First-principles data

DFT-PBEsol run on 2H-Ge, -2.4% biaxial strain parallel to (10-10) (remark: doubtful: the k-mesh, or the interpolation on it, may be too coarse) finished: lowest optical phonon at the zone centre (negative if imaginary) = 43.00 cm⁻¹
GFN1-xTB (tight binding) run on ordered Si0.5Ge0.5 [Pmna], +3% [100]/[010] shear strain finished: lowest optical phonon at the zone centre (negative if imaginary) = 64.29 cm⁻¹
SevenNet-l3i5 (machine-learned potential) run on ordered GeS0.5Se0.5 [P4/nmm] finished: lowest optical phonon at the zone centre (negative if imaginary) = -95.68 cm⁻¹
PET-OMAD-S (machine-learned potential) run on SnTaGe2 [P3m1] finished: lowest optical phonon at the zone centre (negative if imaginary) = 21.10 cm⁻¹
PET-OMAD-S (machine-learned potential) run on Al1 Ga1 In6 P8 [Pm] finished: lowest optical phonon at the zone centre (negative if imaginary) = 44.68 cm⁻¹
SevenNet-0 (machine-learned potential) run on Au1 Cl2 Li1 [R-3m] finished: lowest optical phonon at the zone centre (negative if imaginary) = -67.46 cm⁻¹
Stillinger-Weber (force field) run on Cd3 S3 Se2 Zn2 [Cm] finished: lowest optical phonon at the zone centre (negative if imaginary) = 86.83 cm⁻¹
MACE-MPA-0 (machine-learned potential) run on Rh2AgCu3 [Pm] finished: lowest optical phonon at the zone centre (negative if imaginary) = 70.42 cm⁻¹
PET-OMAD-S (machine-learned potential) run on Se2 Sn1, two-dimensional (2D) nanosheet finished: lowest optical phonon at the zone centre (negative if imaginary) = 109.6 cm⁻¹
PET-OMat-S (machine-learned potential) run on Al4As3Sb [Amm2] finished: lowest optical phonon at the zone centre (negative if imaginary) = 51.86 cm⁻¹
DFT-PBEsol run on Bi1 Ru1 Y1 [F-43m] finished: lowest optical phonon at the zone centre (negative if imaginary) = 114.8 cm⁻¹
MACE-MPA-0 (machine-learned potential) run on ordered Mg0.5Zn0.5O [Pmn21] finished: lowest optical phonon at the zone centre (negative if imaginary) = 108.5 cm⁻¹
PBE+SOC run on trigonal Te finished: lowest optical phonon at the zone centre (negative if imaginary) = 80.21 cm⁻¹
DFT-PBE run on Mg1 O6 Sb2 [P42/mnm], +3% biaxial strain parallel to (001) finished: lowest optical phonon at the zone centre (negative if imaginary) = 102.3 cm⁻¹
PET-OMAD-S (machine-learned potential) run on Cd1 Te1, uniaxial strain ∥ [001]: -1% finished: lowest optical phonon at the zone centre (negative if imaginary) = 143.3 cm⁻¹
PET-OMat-S (machine-learned potential) run on Pd1 Pt1 Sn8 [C222] finished: lowest optical phonon at the zone centre (negative if imaginary) = 45.66 cm⁻¹
DFT (LDA) run on Ta1 Te2, two-dimensional (2D) nanosheet finished: lowest optical phonon at the zone centre (negative if imaginary) = 97.10 cm⁻¹
DFT-PBE run on Lu1 Pd2 [I4/mmm] finished: lowest optical phonon at the zone centre (negative if imaginary) = 104.2 cm⁻¹
DFT-PBE run on ZrSiO4 [I-4m2], on the lattice of ZrTiO4 finished: lowest optical phonon at the zone centre (negative if imaginary) = -276.0 cm⁻¹, mean electronic relative permittivity = 4.252; vs lab value: unstrained ZrSiO4 (phase not stated): electronic permittivity 3.8 (refractive index squared)
PET-OMAD-S+D3(BJ) (machine-learned potential) run on ordered In0.5Ga0.5S [P63mc], keeping the InGaSe2 lattice finished: lowest optical phonon at the zone centre (negative if imaginary) = 15.37 cm⁻¹
DFT-r2SCAN run on ordered Mg0.5Cd0.5Te [P4/mmm], uniaxial strain ∥ [001]: -1.5% finished: lowest optical phonon at the zone centre (negative if imaginary) = 29.01 cm⁻¹
DFT-r2SCAN run on alpha-LiH2N [I-4], -3% biaxial strain parallel to (110) finished: lowest optical phonon at the zone centre (negative if imaginary) = 94.63 cm⁻¹, mean electronic relative permittivity = 2.638, long-wavelength refractive index (mean over directions) = 1.624
PET-OMAD-S (machine-learned potential) run on Hg1 Se1 Sn1 Te1 [P4/mmm] finished: lowest optical phonon at the zone centre (negative if imaginary) = -29.76 cm⁻¹
GFN1-xTB (tight binding) run on Sn2Si3 [Cm] finished: lowest optical phonon at the zone centre (negative if imaginary) = 14.39 cm⁻¹
PET-OMat-S (machine-learned potential) run on C6 Pb1 Si5 [P31m] finished: lowest optical phonon at the zone centre (negative if imaginary) = 163.3 cm⁻¹
PET-OMat-S+D3(BJ) (machine-learned potential) run on ordered Sc0.5In0.5N [R-3m] finished: lowest optical phonon at the zone centre (negative if imaginary) = 143.1 cm⁻¹
DFT-PBEsol run on Ba3 Cl2 In2 O5 [I4/mmm] (remark: doubtful) finished: lowest optical phonon at the zone centre (negative if imaginary) = 17.43 cm⁻¹
DFT (LDA) run on In1 Sc1 Se3 [P63/mmc] finished: lowest optical phonon at the zone centre (negative if imaginary) = 31.45 cm⁻¹
DFT-PBE run on CuPt-ordered Ga2AsSb [R3m] finished: lowest optical phonon at the zone centre (negative if imaginary) = 49.40 cm⁻¹
PET-OMAD-S (machine-learned potential) run on ordered In0.5Ga0.5Sb [P3m1], uniaxial strain ∥ [11-20]: -2% finished: lowest optical phonon at the zone centre (negative if imaginary) = 32.67 cm⁻¹
rVV10 run on CdNiCl4 [C2/m], -2.4% uniaxial strain along [010] finished: lowest optical phonon at the zone centre (negative if imaginary) = 73.84 cm⁻¹
PBE+D3(BJ) run on Cl3 Cs2 I3 Pb2 [P-4m2] finished: lowest optical phonon at the zone centre (negative if imaginary) = -63.80 cm⁻¹